Computed values

r2SCAN meta-GGA gives orthorhombic Mg₂In [Immm] a mean Bader charge (Mg) of 1.24 e and a mean Bader charge (In) of -2.48 e.
r2SCAN+rVV10 shifted to the HSE06 gap predicts that monoclinic C₄H₄N₈O₂ [P2₁/c] has a refractive index at long wavelengths of 1.84, an electronic permittivity of 3.38, a refractive index at 589 nm of 1.92, a birefringence at long wavelengths of 0.651, a birefringence at 589 nm of 0.801 and a Abbe number of 10.
r2SCAN meta-GGA gives MgRh4In3 [I4/mmm] an energy of formation of -0.59 eV/atom.
r2SCAN meta-GGA predicts that orthorhombic LaRhSb [Pnma] has an electrons per atom (filled shells, La 5d) of 2.2, a band centre from the Fermi level (filled shells, La 5d) of -2.37 eV, an electrons per atom (filled shells, La 4f) of 0.2, a band centre from the Fermi level (filled shells, La 4f) of -1.66 eV, an electrons per atom (filled shells, Rh 4d) of 8.4 and a band centre from the Fermi level (filled shells, Rh 4d) of -2.11 eV.
r2SCAN+rVV10 predicts that monoclinic C₁₀H₁₀MnN₄O₁₀ [P2₁/c] has an electrons per atom (filled shells, Mn 3d) of 5.2, a band centre from the valence band top (filled shells, Mn 3d) of -1.75 eV, an electrons per atom (filled shells, C 2p) of 2.0, a band centre from the valence band top (filled shells, C 2p) of -6.70 eV, an electrons per atom (filled shells, O 2p) of 4.7 and a band centre from the valence band top (filled shells, O 2p) of -5.21 eV.
r2SCAN+rVV10 gives PtTiF6 [C2/m] a bulk modulus of 38 GPa.
r2SCAN+rVV10 gives orthorhombic LiTl₂ZnCl₅ [Cmc2₁] an energy above hull of 29 meV/atom, a cohesive energy of 3.10 eV/atom, a density of 4.80 g/cm³ and a formation energy with spin-orbit coupling of -1.442 eV/atom.
r2SCAN meta-GGA gives monoclinic Rb₂KTmF₆ [C2/m] (remark: 4f levels left out) an energy above hull of 0.0 meV/atom and a density of 4.23 g/cm³.
r2SCAN+rVV10 gives tetragonal Ag₅Te₃ [I4/mcm] a resistivity times mean free path along worst axis of 52.5 ×10⁻¹⁶ Ω m².
r2SCAN+rVV10 shifted to the HSE06 gap predicts that monoclinic Tl₂CuPaSe₄ [P2/m] has a refractive index at 589 nm (nearly perpendicular to the bc plane) of 3.37, a refractive index at 589 nm (along b) of 3.17 and a refractive index at 589 nm (at 6° from c) of 3.58.
r2SCAN meta-GGA predicts that HfV4S8 [P63/mmc] has a hole mass (in the ab plane) of 1.9 m_e and a hole mass (along c) of 4.3 m_e.
r2SCAN meta-GGA predicts that Zr2CoPd [C2/m] has an elastic constant (C46) of -25.9 GPa.